{"compound": "monoclinic HfO2", "space_group": "P21/c, no. 14", "system": "Pb_Hf center, charge +1, spin 1/2, about C1 symmetry, nucleus: O with 2 Hf at 2.05 to 2.16 Å and 1 Pb at 2.10 Å, 2.85 Å from the atom with the most spin", "method": "PBEsol on HSE06 geometries", "isotropic ¹⁷O hyperfine coupling a [MHz]": -2.36, "axial ¹⁷O hyperfine coupling b (A∥ = a + 2b) [MHz]": -7.32, "quadrupole coupling eQVzz/h of ¹⁷O [MHz]": -4.04, "net spin on the atom (in its Voronoi cell) [electrons]": 0.045}
{"compound": "m-ZrO2", "system": "Nb_Zr-C_O pair, charge 0, spin 1/2, on the O site with 4 Zr at a mean 2.21 Å, about C1 symmetry, nucleus: O with 3 Zr at 2.05 to 2.17 Å, 2.95 Å from the atom with the most spin", "method": "PBEsol on HSE06 geometries", "remark": "this charge is never the stable one", "isotropic ¹⁷O hyperfine coupling a [MHz]": -5.14, "axial ¹⁷O hyperfine coupling b (A∥ = a + 2b) [MHz]": -3.62, "quadrupole coupling eQVzz/h of ¹⁷O [MHz]": -0.53, "net spin on the atom (in its Voronoi cell) [electrons]": 0.026}
{"compound": "C-type Y2O3", "system": "Zn_Y center, charge +1, spin 1, on the Y site with 6 O at a mean 2.28 Å, about C2 symmetry, nucleus: O with 1 Zn at 2.17 Å and 3 Y at 2.32 to 2.38 Å, 2.94 Å from the atom with the most spin, mean of 2 alike", "method": "HSE06", "remark": "a lower, rearranged state exists", "isotropic ¹⁷O hyperfine coupling a [MHz]": -5.16, "axial ¹⁷O hyperfine coupling b (A∥ = a + 2b) [MHz]": 3.35, "quadrupole coupling eQVzz/h of ¹⁷O [MHz]": -3.61, "field-gradient asymmetry η": 0.10, "net spin on the atom (in its Voronoi cell) [electrons]": 0.076, "net s spin on the atom (in its PAW sphere) [electrons]": 0.002}
{"compound": "tetragonal GeO2", "system": "Cr_Ge center, charge +1, spin 1/2, about D2h symmetry, nucleus: O with 1 Cr at 1.84 Å and 2 Ge at 1.90 to 1.96 Å, 1.84 Å from the atom with the most spin, mean of 4 alike", "method": "PBEsol on HSE06 geometries", "isotropic ¹⁷O hyperfine coupling a [MHz]": 3.83, "axial ¹⁷O hyperfine coupling b (A∥ = a + 2b) [MHz]": 6.15, "quadrupole coupling eQVzz/h of ¹⁷O [MHz]": 3.46, "net spin on the atom (in its Voronoi cell) [electrons]": -0.021}
{"compound": "MgO", "space_group": "Fm-3m, no. 225", "system": "Mn_Mg center, charge +1, spin 2, about D4h symmetry, nucleus: O with 1 Mn at 1.98 Å and 5 Mg at 2.12 to 2.26 Å, 1.98 Å from the atom with the most spin, mean of 4 alike", "method": "DD-PBE0 on HSE06 geometries", "isotropic ¹⁷O hyperfine coupling a [MHz]": -1.29, "axial ¹⁷O hyperfine coupling b (A∥ = a + 2b) [MHz]": 1.50, "quadrupole coupling eQVzz/h of ¹⁷O [MHz]": -2.94, "net spin on the atom (in its Voronoi cell) [electrons]": 0.010}
{"compound": "HfZrO4", "space_group": "Pc", "system": "Mg on Hf's site next to Y on Hf's site, polar orthorhombic phase, Hf and Zr in alternate (001) planes, charge 0, spin 1/2, about C1 symmetry, nucleus: O with 2 Zr at 2.03 to 2.06 Å and 1 Y at 2.25 Å, 2.66 Å from the atom with the most spin", "method": "DD-PBE0 on HSE06 geometries", "remark": "a lower, rearranged state exists", "isotropic ¹⁷O hyperfine coupling a [MHz]": -5.28, "axial ¹⁷O hyperfine coupling b (A∥ = a + 2b) [MHz]": -4.86, "quadrupole coupling eQVzz/h of ¹⁷O [MHz]": 1.05, "net spin on the atom (in its Voronoi cell) [electrons]": 0.027}
{"compound": "zircon-type ZrSiO4", "system": "H_i center, charge 0, spin 1/2, about C1 symmetry, nucleus: O with 1 Si at 1.61 Å and 2 Zr at 2.16 to 2.19 Å, 2.16 Å from the atom with the most spin", "method": "DD-PBE0 on HSE06 geometries", "remark": "this charge is never the stable one", "isotropic ¹⁷O hyperfine coupling a [MHz]": 5.33, "axial ¹⁷O hyperfine coupling b (A∥ = a + 2b) [MHz]": -2.34, "net spin on the atom (in its Voronoi cell) [electrons]": 0.043}
{"compound": "wurtzite AlN", "system": "Sc_Al-O_N pair, charge 0, spin 1/2, about C1 symmetry, nucleus: O with 3 Al at 1.84 to 1.96 Å and 1 Sc at 2.14 Å, part of the defect, 2.14 Å from the atom with the most spin", "method": "DD-PBE0 on HSE06 geometries", "isotropic ¹⁷O hyperfine coupling a [MHz]": -63.2, "axial ¹⁷O hyperfine coupling b (A∥ = a + 2b) [MHz]": -7.27, "quadrupole coupling eQVzz/h of ¹⁷O [MHz]": 2.12, "net spin on the atom (in its Voronoi cell) [electrons]": 0.070}
{"compound": "α-Al2O3", "system": "Ge_Al-C_O pair, charge 0, spin 1/2, about C1 symmetry, nucleus: O with 4 Al at 1.86 to 1.99 Å, 2.74 Å from the atom with the most spin, mean of 2 alike", "method": "DD-PBE0 on HSE06 geometries", "isotropic ¹⁷O hyperfine coupling a [MHz]": -27.1, "axial ¹⁷O hyperfine coupling b (A∥ = a + 2b) [MHz]": -5.93, "quadrupole coupling eQVzz/h of ¹⁷O [MHz]": 2.33, "net spin on the atom (in its Voronoi cell) [electrons]": 0.039}
{"compound": "monoclinic Ga2O3", "system": "S_O-Fe_Ga pair, charge +2, spin 5/2, on the O site with 3 Ga at a mean 1.91 Å and the Ga site with 6 O at a mean 2.00 Å, about C1 symmetry, nucleus: O with 2 Ga at 1.84 to 1.96 Å and 1 Fe at 1.94 Å, 1.94 Å from the atom with the most spin", "method": "DD-PBE0 on HSE06 geometries", "isotropic ¹⁷O hyperfine coupling a [MHz]": -14.0, "axial ¹⁷O hyperfine coupling b (A∥ = a + 2b) [MHz]": -2.49, "quadrupole coupling eQVzz/h of ¹⁷O [MHz]": 4.54, "net spin on the atom (in its Voronoi cell) [electrons]": 0.143}
{"compound": "quartz (SiO2)", "space_group": "P3221, no. 154", "system": "Li_i-N_O pair, charge +1, spin 1/2, about C1 symmetry, nucleus: O with 2 Si at 1.59 to 1.62 Å, 2.71 Å from the atom with the most spin", "method": "HSE06", "isotropic ¹⁷O hyperfine coupling a [MHz]": -4.83, "axial ¹⁷O hyperfine coupling b (A∥ = a + 2b) [MHz]": -3.68, "quadrupole coupling eQVzz/h of ¹⁷O [MHz]": -5.17, "field-gradient asymmetry η": 0.14, "net spin on the atom (in its Voronoi cell) [electrons]": 0.019, "net s spin on the atom (in its PAW sphere) [electrons]": 0.001}
{"compound": "hafnon (HfSiO4)", "system": "Al_Si-Al_Si pair, charge -1, spin 1/2, about Cs symmetry, nucleus: O with 1 Al at 1.81 Å and 2 Hf at 2.19 to 2.33 Å, with the most spin", "method": "DD-PBE0 on HSE06 geometries", "remark": "this charge is never the stable one", "isotropic ¹⁷O hyperfine coupling a [MHz]": -47.7, "axial ¹⁷O hyperfine coupling b (A∥ = a + 2b) [MHz]": -124, "quadrupole coupling eQVzz/h of ¹⁷O [MHz]": -14.4, "net spin on the atom (in its Voronoi cell) [electrons]": 0.833}
{"compound": "A-La2O3", "system": "Y_La-Sr_La pair, charge 0, spin 1/2, about C1 symmetry, nucleus: O with 1 Y at 2.24 Å, 1 Sr at 2.45 Å, 2 La at 2.45 to 2.68 Å and 1 O at 2.49 Å, 2.49 Å from the atom with the most spin", "method": "HSE06", "remark": "a lower, rearranged state exists", "isotropic ¹⁷O hyperfine coupling a [MHz]": -44.6, "axial ¹⁷O hyperfine coupling b (A∥ = a + 2b) [MHz]": -60.0, "quadrupole coupling eQVzz/h of ¹⁷O [MHz]": -7.13, "field-gradient asymmetry η": 0.06, "net spin on the atom (in its Voronoi cell) [electrons]": 0.383, "net s spin on the atom (in its PAW sphere) [electrons]": 0.008}
{"compound": "4H-SiC", "system": "O_i-Mg_Si pair, 4H polytype, charge +1, spin 1/2, on the quasi-cubic site of Si, about C1 symmetry, nucleus: O with 1 C at 1.31 Å, 1 Si at 1.70 Å and 1 Mg at 1.99 Å, part of the defect, 2.96 Å from the atom with the most spin", "method": "DD-PBE0 on HSE06 geometries", "remark": "rough, as it's sensitive to the k-mesh", "isotropic ¹⁷O hyperfine coupling a [MHz]": -0.72, "axial ¹⁷O hyperfine coupling b (A∥ = a + 2b) [MHz]": -1.11}